First-principles data

[r2SCAN meta-GGA] WNbGeSi3 [P4/mmm]: electronic DOS in a window of about ±0.4 eV centered on the Fermi energy = 0.234 states/eV per atom
[HSE06+D3(BJ)] ZrTaS4 [Cm] (remark: without LO-TO splitting): maximum zone-center phonon frequency (no LO-TO splitting) = 405 cm-1
[r2SCAN meta-GGA] Rb2WOCl5 [I4mm], +1.5% uniaxial deformation along [001], cell otherwise fixed: computed VBM–CBM gap = 0.00 eV
[PET-OMAD-S (machine-learned potential)] RhCu2Al [P4/mmm]: arithmetic mean of the Voigt and Reuss shear moduli = 76.96 GPa, Young's modulus (Voigt–Reuss–Hill average) = 200.7 GPa, νH = 0.303, polycrystalline P-wave velocity = 5.622 km s⁻¹, transverse acoustic velocity vT in polycrystalline form = 2.986 km s⁻¹, elastic Debye temperature θD = 429.7 K
[DFT (PBEsol)] Au3O2 [R-3m]: atomic volume = 16.0 Å^3/atom
[HSE06 hybrid DFT] CsScO2 [P63/mmc]: atomic volume = 16.0 Å^3/atom
[optB88-vdW] tetragonal WO3 [P4/nmm], shear strain of +4.5% between the [001] and [110] directions: min. optical phonon freq. at Γ (imag. as negative) = -209.7 cm-1
[HSE06 hybrid DFT] SrFeCoSi2 [I-4m2], (001) biaxial strain, ε = +1.5%: atomic volume = 17.0 Å^3/atom